DFT results

compound	space group	system	method	result
Na2BSO4F3	P-1, triclinic	N(O) center (site 2 of 4), 4.17% N	r2SCAN+D3(BJ)	total spin magnetic moment of the cell 1 Bohr magnetons; highest spin magnetic moment among all atomic sites 0.523 Bohr magnetons
SrZn4Ge3	P4/mmm, tetragonal	V(Sr)× center, 32-atom cell	r2SCAN	electronic DOS in a window of about ±0.4 eV centered on the Fermi energy 0.234 states/eV per atom